α-cristobalite SiO2(101) surface with 4.9 single silanol groups per nm², band of the bend of OH bonded to Al and Si (one mode per cell) at the reacting site after the step O-SiMe3* + Al2Me6 → O-Al2Me5* + SiMe4 (earlier: SiMe3(NMe2) binds at O-H and loses NMe2 as HNMe2), 1.6 nm² per periodic cell; GGA-PBEsol (remark: not checked against measurements; the product may have lower forms; rough, from few k-points); per-cell infrared absorption intensity summed over x and y in the surface plane 69 km/mol